{"compound": "In2AlSb3 (indium aluminum antimonide)", "space_group": "Cm", "method": "hybrid DFT (HSE06)", "theoretical largest spacing between adjacent energy levels near the Fermi level [eV]": 0.856, "theoretical HOMO-LUMO energy gap ΔE_HL [eV]": 0.856}
{"compound": "Sn2BiSb3Te8", "space_group": "Cm", "system": "neutral Sn_Te (site 7 of 8), 42 atoms/cell", "method": "hybrid DFT (HSE06)", "theoretical largest spacing between adjacent energy levels near the Fermi level [eV]": 0.450, "theoretical HOMO-LUMO energy gap ΔE_HL [eV]": 0.031}